r2SCAN+rVV10 run on Tl3La2HoTe6 (space group C2/m) finished: minimum Ho–Te interatomic distance = 3.08 angstrom, minimum La–Te interatomic distance = 3.21 angstrom, minimum Tl–Te interatomic distance = 3.42 angstrom
r²SCAN run on W3Al8 (space group C2/m) finished: minimum W–Al interatomic distance = 2.56 angstrom, smallest aluminum–aluminum separation d_min = 2.65 angstrom
r2SCAN+rVV10 run on rhombohedral Y8Sn3GeTe4 (space group No. 166) finished: minimum Y–Ge interatomic distance = 2.94 angstrom, minimum Y–Sn interatomic distance = 3.02 angstrom, minimum Y–Te interatomic distance = 3.14 angstrom
r²SCAN run on Y2GaSn (space group Amm2) finished: minimum Ga–Sn interatomic distance = 2.78 angstrom, minimum Y–Ga interatomic distance = 3.01 angstrom
r2SCAN+rVV10 run on La2AgAlSe5 (space group Cmc21) finished: minimum Al–Se interatomic distance = 2.38 angstrom, minimum Ag–Se interatomic distance = 2.63 angstrom, minimum La–Se interatomic distance = 2.94 angstrom
r²SCAN run on orthorhombic Ca2AgAu (space group No. 38) finished: minimum Ag–Au interatomic distance = 2.86 angstrom, minimum Ca–Ag interatomic distance = 3.14 angstrom, minimum Ca–Au interatomic distance = 3.14 angstrom
r²SCAN run on orthorhombic Fe3Ni (space group No. 65) finished: minimum Fe–Ni interatomic distance = 2.42 angstrom, smallest iron–iron separation d_min = 2.47 angstrom
r²SCAN run on SmScGe (space group I4/mmm) finished: minimum Sc–Ge interatomic distance = 2.90 angstrom, minimum Sm–Ge interatomic distance = 3.13 angstrom
r2SCAN+rVV10 run on hexagonal BaPtSb (space group No. 194) finished: minimum Pt–Sb interatomic distance = 2.63 angstrom, minimum Ba–Sb interatomic distance = 3.60 angstrom
r2SCAN+rVV10 run on orthorhombic Cs4IBr3 (space group No. 65) finished: minimum Cs–Br interatomic distance = 3.58 angstrom, minimum Cs–I interatomic distance = 3.76 angstrom
r²SCAN run on hexagonal Zr2Mn3Al (space group No. 194) finished: smallest manganese–manganese separation d_min = 2.55 angstrom, minimum Mn–Al interatomic distance = 2.64 angstrom, minimum Zr–Mn interatomic distance = 3.05 angstrom
r2SCAN+rVV10 run on monoclinic Li2SrUTe4 (space group No. 10) finished: minimum Li–Te interatomic distance = 3.00 angstrom, minimum U–Te interatomic distance = 3.02 angstrom, minimum Sr–Te interatomic distance = 3.25 angstrom